{"formula": "Cs2PbSe3", "sg": "C2/m", "xc": "DFT (PBEsol)", "remark": "doubtful", "mean electron mass [electron masses]": 0.34}
{"formula": "CdI2-type HfS2", "xc": "LDA (VWN)", "mean electron mass [electron masses]": 0.52}
{"formula": "La3YO6", "sg": "R-3", "case": "-3% biaxial strain parallel to (0001)", "xc": "DFT (PBE)", "mean electron mass [electron masses]": 0.62}
{"formula": "MgCd2HgSe4", "sg": "Cm", "xc": "DFT-LDA", "mean electron mass [electron masses]": 0.05}
{"formula": "NaLiNb2O6", "sg": "R3", "case": "-1.6% uniaxial deformation along [0001]", "xc": "GLLB-SC", "mean electron mass [electron masses]": 1.64}
{"formula": "SnZn5S6", "sg": "P3m1", "xc": "revPBE", "mean electron mass [electron masses]": 0.95}
{"formula": "TiGe3O8", "sg": "C2/m", "case": "+2% biaxial strain parallel to (010)", "xc": "r²SCAN+rVV10", "mean electron mass [electron masses]": 1.28}
{"formula": "β-cristobalite SiO2", "sg": "Fd-3m", "case": "+3.6% [001] uniaxial strain, lateral dimensions fixed", "xc": "PBE+D3(BJ)", "mean electron mass [electron masses]": 0.57, "measured": "SiO2 (amorphous): electron mass = 0.5 m_e (film, tunnelling effective mass, thermally grown thin oxide, Fowler-Nordheim tunnelling)"}
{"formula": "PbGeTi2O6", "sg": "I4mm", "case": "-3% biaxial strain parallel to (001)", "xc": "MS2", "remark": "doubtful", "mean electron mass [electron masses]": 1.42}
{"formula": "AsSbSe2Te", "sg": "R3m", "xc": "DFT-LDA", "remark": "doubtful: the gap is so narrow that the bands may be inverted", "mean electron mass [electron masses]": 0.16}
{"formula": "SnGeSi2O8", "sg": "Cmm2", "case": "+1.6% biaxial strain parallel to (100)", "xc": "r2SCAN meta-GGA", "mean electron mass [electron masses]": 0.31}
{"formula": "ordered GeS0.5Se0.5", "sg": "Pmn2_1", "case": "+0.8% biaxial strain parallel to (010)", "xc": "rev-vdW-DF2", "mean electron mass [electron masses]": 0.28}